compound & symmetry & system & theory & remark & ¹⁴N quadrupole coupling constant e²qQ/h [MHz] \\
\hline
h-BN & P63/mmc & N on B's site next to interstitial H, at the measured lattice, charge 0, spin 1/2, about Cs symmetry, nucleus: N with 1 H at 1.00 Å and 2 B at 1.42 Å, 2.41 Å from the atom with the most spin & DD-PBE0 on HSE06 geometries & the sign means little, as η is near 1 & 1.81 \\